* Ni substituting for one Mo atom at a depth of 4.6 Å in Si-terminated hexagonal MoSi2(10-11): r2SCAN+rVV10 on rescaled rev-vdW-DF2 geometries (remark: the same calculation in rev-vdW-DF2 missed its lab check on pure metals) substitution energy relative to bulk Mo and ferromagnetic bulk Ni 1.84 eV
* Ag_Si defect 5.4 Å beneath the Sc-terminated (010) surface of ScSi, axes c < a < b: RPBE on rescaled rev-vdW-DF2 geometries (remark: the same calculation in rev-vdW-DF2 missed its lab check on pure metals) Ag_Si defect formation energy with chemical potentials from solid Ag and solid Si 1.71 eV
* Si-terminated MnP-type RhSi(011) with one Si atom replaced by Ir at a depth of 2.6 Å, axes b < a < c: BEEF-vdW on rescaled rev-vdW-DF2 geometries (remark: the same calculation in rev-vdW-DF2 missed its lab check on pure metals) Ir_Si defect formation energy with chemical potentials from solid Ir and solid Si 3.21 eV, energy change on moving the impurity to this site from an equivalent site 4.2 Å below the surface -0.33 eV
* one Sc dopant at a first-layer Mo lattice site of the Mo(100) slab: r2SCAN+rVV10 on rescaled rev-vdW-DF2 geometries (remark: the same calculation in rev-vdW-DF2 missed its lab check on pure metals; run without spin, though it may be magnetic) Sc_Mo defect formation energy with chemical potentials from solid Sc and solid Mo -1.81 eV, energy change on moving the impurity to this site from an equivalent site 4.6 Å below the surface -2.31 eV
* Nb_Ti in TiSi(210) (Si/Ti-terminated, site depth 0.4 Å), axes b < c < a: rev-vdW-DF2 (remark: this method missed its lab check on pure metals) Nb_Ti defect formation energy with chemical potentials from solid Nb and solid Ti 0.42 eV, energy change on moving the impurity to this site from an equivalent site 5.1 Å below the surface 0.14 eV
* Nb in place of one Ru atom in the top plane of the Al/Ru-terminated RuAl(110) surface: r2SCAN+rVV10 on rescaled rev-vdW-DF2 geometries (remark: the same calculation in rev-vdW-DF2 missed its lab check on pure metals; the slab may have a lower magnetic state) Nb_Ru defect formation energy with chemical potentials from solid Nb and solid Ru -0.06 eV, energy change on moving the impurity to this site from an equivalent site 4.2 Å below the surface -0.54 eV
* H_Ni defect 1.4 Å beneath the Al-terminated (100) surface of NiAl, H sits at the side of the vacancy, whose formation is included: RPBE on rescaled rev-vdW-DF2 geometries (remark: the same calculation in rev-vdW-DF2 missed its lab check on pure metals; the clean slab may be magnetic; metastable, as the impurity lies lower away from the site) E_sub(H_Ni), references ½ H2 gas and FM solid Ni 1.42 eV
* Sc_Zr defect 1.1 Å beneath the Si-terminated (021) surface of ZrSi2, axes c < a < b: r2SCAN+rVV10 on rescaled rev-vdW-DF2 geometries (remark: the same calculation in rev-vdW-DF2 missed its lab check on pure metals) Sc_Zr defect formation energy with chemical potentials from solid Sc and solid Zr 0.19 eV, energy change on moving the impurity to this site from an equivalent site 4.6 Å below the surface -0.22 eV
* Sn_Si in NiSi(010) (Ni/Si-terminated, site depth 5.0 Å), axes b < a < c: rev-vdW-DF2 (remark: this method missed its lab check on pure metals) substitution energy E_sub (Sn from solid α-Sn, Si to solid Si) 1.31 eV
* Si-terminated C49-TiSi2(021) with one Ti atom 1.0 Å below the surface replaced by Mg, axes a < c < b, Mg relaxes off the site: r2SCAN+rVV10 on rescaled rev-vdW-DF2 geometries (remark: the same calculation in rev-vdW-DF2 missed its lab check on pure metals; the real surface would probably be partly covered by its own adatoms) Mg_Ti defect formation energy with chemical potentials from solid Mg and solid Ti 1.76 eV, energy change on moving the impurity to this site from an equivalent site 4.5 Å below the surface -1.27 eV
* Ga on Nb's site in amorphous NbN, mean over sites: RPBE on r2SCAN geometries (remark: not checked against measurements; a learned potential made the glass) substitutional defect formation energy (bulk Ga and bulk Nb reservoirs) 2.17 eV
* TiN(100) surface with one N atom 2.1 Å below it replaced by Ni: r2SCAN+rVV10 on rescaled rev-vdW-DF2 geometries (remark: the same calculation in rev-vdW-DF2 missed its lab check on pure metals) substitution energy (Ni taken from ferromagnetic solid Ni, N returned to gaseous NH3 minus 3/2 H2) 4.75 eV, energy change on moving the impurity to this site from an equivalent site 4.3 Å below the surface -0.05 eV
* one hafnium atom incorporated substitutionally on the tantalum sublattice 3.7 Å beneath the epsilon-TaN(10-11) surface terminated by nitrogen: rev-vdW-DF2 (remark: this method missed its lab check on pure metals) Hf_Ta defect formation energy with chemical potentials from solid Hf and solid Ta -1.25 eV